Calculated properties

compound & case & theory & remark & result \\
\hline
amorphous HfO2 with 6.7 OH per 100 Å² of surface & reaction MoO2Cl2 → MoO2Cl* + Cl* at a full inhibitor layer of acetylacetone (enol) (bound by Hacac + OH* → C5H7O2* + H2O; 3.3 per nm²), 1.19 nm² cell, gas at 10 Pa & transition-state theory on HSE06-D3(BJ)//r2SCAN+rVV10 & not checked against measurements; a surface atom is drawn up, over an unknown barrier; from a constrained structure, not a true saddle; one patch of a glass that a learned potential made; the product can fall back, so it assumes a further step that takes 1 s; the top may be a constrained point on the way into the layer; with estimated vibrations & log₁₀ of the net reaction rate per surface site (s⁻¹) at 250 °C, side reactions ignored -9.2; log₁₀ of the net reaction rate per surface site (s⁻¹) at 400 °C, side reactions ignored -10.3; log₁₀ of the net reaction rate per surface site (s⁻¹) at 550 °C, side reactions ignored -10.9 \\
clean Ru(0001) & reaction CoCp(CO)2 → Co(C5H5)(CO)* + CO* (CoCp(CO)2 = dicarbonyl(cyclopentadienyl)cobalt) at a full inhibitor layer of bis(dimethylamino)dimethylsilane (bound by SiMe2(NMe2)2 → SiC6H17N2* + ½ H2; 1.9 per nm²), less one molecule per cell,, 1.57 nm² cell, gas at 10 Pa & transition-state theory on r2SCAN+rVV10 & not checked against measurements; from a constrained structure, not a true saddle; the product can fall back, so it assumes a further step that takes 1 s; with estimated vibrations & log₁₀ of the net reaction rate per surface site (s⁻¹) at 150 °C, side reactions ignored 4.0; log₁₀ of the net reaction rate per surface site (s⁻¹) at 250 °C, side reactions ignored 3.5; log₁₀ of the net reaction rate per surface site (s⁻¹) at 350 °C, side reactions ignored 3.0 \\
amorphous Si3N4 with 4.3 NH2 and 4.3 NH per nm², carrying the product of Ru(chd)(CO)3 → Ru(chd)(CO)2* + CO & reaction Ru(chd)(CO)2* + H2 → Ru(chd)(CO)2(H2) (which leaves the surface), 1.16 nm² cell, gas at 10 Pa & transition-state theory on optB88-vdW//r2SCAN+rVV10 & not checked against measurements; its edge-sharing tetrahedra may be unusually reactive; one patch of a glass that a learned potential made; the slab has a lower form & log₁₀ of the net reaction rate per surface site (s⁻¹) at 150 °C, side reactions ignored -4.0; log₁₀ of the net reaction rate per surface site (s⁻¹) at 250 °C, side reactions ignored -2.4; log₁₀ of the net reaction rate per surface site (s⁻¹) at 350 °C, side reactions ignored -1.3; log₁₀ of the net reaction rate per surface site (s⁻¹) at 450 °C, side reactions ignored -0.5 \\
clean Cu(111) & reaction HfCp(NMe2)3 → Hf(C5H5)(NMe2)2* + NMe2* (HfCp(NMe2)3 = (cyclopentadienyl)tris(dimethylamido)hafnium) at a full inhibitor layer of benzenethiol (bound by PhSH → C6H5S* + ½ H2; 5.4 per nm²), less one molecule per cell,, 1.48 nm² cell, gas at 10 Pa & transition-state theory on rev-vdW-DF2//r2SCAN+rVV10 & not checked against measurements; a surface atom is drawn up, over an unknown barrier; from a constrained structure, not a true saddle; the final products' energy is unknown; the inhibitors move aside, over an unknown barrier; with estimated vibrations & log₁₀ of the net reaction rate per surface site (s⁻¹) at 150 °C, side reactions ignored -42.4; log₁₀ of the net reaction rate per surface site (s⁻¹) at 250 °C, side reactions ignored -35.4; log₁₀ of the net reaction rate per surface site (s⁻¹) at 350 °C, side reactions ignored -30.6 \\